1. 34.3° [110] asymmetric tilt grain boundary (-6 6 5)/(1 -1 -3) in fcc Cu: r²SCAN (remark: may depend on the cell's size) V_exc per unit area 0.19 Å, min. Cu-Cu interatomic distance, d_min 2.36 Å
2. asymmetric 43.1° grain boundary (3 -15 5)/(13 -9 3) (Σ37) in fcc Rh: r²SCAN V_exc per unit area 0.36 Å, min. Rh-Rh interatomic distance, d_min 2.34 Å
3. asymmetric 52.2° grain boundary (3 -4 0)/(2 -11 10) (Σ75) in fcc Ir: r²SCAN V_exc per unit area 0.33 Å, min. Ir-Ir interatomic distance, d_min 2.49 Å
4. the asymmetric 44.4° grain boundary (1 -11 5)/(-1 -1 1) (Σ21) in CsCl-type RhAl: r²SCAN V_exc per unit area 0.42 Å, min. Al-Al interatomic distance, d_min 2.51 Å, shortest Al–Rh interatomic distance 2.31 Å, min. Rh-Rh interatomic distance, d_min 2.66 Å